Computed values

O vacancy near the interface of the (001) face of monoclinic HfO₂ on amorphous SiO₂, 1.5 Å into the monoclinic HfO2 from interface 1, total charge 0, reaction: the O vacancy + H2 → 2 H on its cations by HISS (remark: one path at one site in one model; the H2 is bound to the site; not checked against measurements) => energy of the transition state relative to the neutral site alone and H2 in the gas -0.06 eV, energy of the final state relative to the neutral site alone and H2 in the gas -1.56 eV
normal Hf-O bond near the interface of a-HfO₂ on a-InGa₃Zn₂O₈, 3.0 Å into the amorphous HfO2 from interface 1, total charge 0, reaction: Hf-O + H2 → Hf-H + H-O by r2SCAN (remark: one path at one site in one model; not checked against measurements) => energy of the transition state relative to the neutral site alone and H2 in the gas 1.66 eV
an O vacancy near the interface of SiO2 on Si(001), 0.0 Å into the Si from interface 1, total charge 0, reaction: Si-Si + H2 → Si-H + H-Si by r2SCAN (remark: one path at one site in one model; not checked against measurements) => energy of the transition state relative to the neutral site alone and H2 in the gas 2.31 eV
missing O atom near the interface of amorphous HfO₂ with amorphous InGaZn₄O₇, 0.2 Å into the amorphous HfO2 from interface 1, total charge 0, reaction: the O vacancy + H2 → 2 H on its cations by HSE06 (remark: one path at one site in one model; more than one step, with one saddle converged; not checked against measurements) => energy of the transition state relative to the neutral site alone and H2 in the gas 1.00 eV
missing O atom near the interface of amorphous HfO₂ with amorphous Al₂O₃, 0.9 Å into the amorphous HfO2 from interface 1, total charge 0, reaction: among the atoms of the O vacancy + H2, a step that breaks Hf-H, Hf-H and Al-H and forms Hf-H, Hf-H and Al-H by RPBE (remark: one path at one site in one model; a more direct path may be much lower; not checked against measurements) => energy of the transition state relative to the neutral site alone and H2 in the gas 1.36 eV
V_O near the Al₂O₃/GaN(0001) interface, 2.7 Å into the amorphous Al2O3 from interface 1, the Ga face, (0001), of GaN against Al2O3, total charge 0, reaction: the O vacancy + H2 → 2 H on its cations by HISS (remark: one path at one site in one model; not checked against measurements) => energy of the transition state relative to the neutral site alone and H2 in the gas 0.88 eV, energy of the final state relative to the neutral site alone and H2 in the gas -0.94 eV
missing O atom near the interface of amorphous Al₂O₃ with amorphous In₃GaZn₂O₈, 6.6 Å into the amorphous In3GaZn2O8 from interface 2, total charge 0, reaction: the O vacancy + H2 → 2 H on its cations by HSE06 (remark: one path at one site in one model; the H2 is bound to the site; an end point may not be fully relaxed; may include a change elsewhere in the stack; more than one step, with one saddle converged; not checked against measurements) => energy of the transition state relative to the neutral site alone and H2 in the gas 2.73 eV
normal Zn-O bond near the interface of a-HfO₂ on a-InGaZnO₄, 0.4 Å into the amorphous HfO2 from interface 1, total charge 0, reaction: Zn-O + H2 → Zn-H + H-O by HSE06 (remark: one path at one site in one model; not checked against measurements) => energy of the transition state relative to the neutral site alone and H2 in the gas 2.27 eV
missing O atom near the interface of amorphous Al₂O₃ with amorphous InGaZnO₄, 0.4 Å into the amorphous Al2O3 from interface 2, total charge 0, reaction: the O vacancy + H2 → 2 H on its cations by RPBE (remark: one path at one site in one model; the H2 is bound to the site; not checked against measurements) => energy of the transition state relative to the neutral site alone and H2 in the gas 1.92 eV, energy of the final state relative to the neutral site alone and H2 in the gas 0.83 eV
defect-free Si-O bonding site near the interface of an a-SiO₂ film on a-InGaZnO₄ (model 2), 0.8 Å into the amorphous SiO2 from interface 2, total charge 0, reaction: Si-O + H2 → Si-H + H-O by HISS (remark: one path at one site in one model; an end point may not be fully relaxed; more than one step, with one saddle converged; not checked against measurements) => energy of the transition state relative to the neutral site alone and H2 in the gas 2.10 eV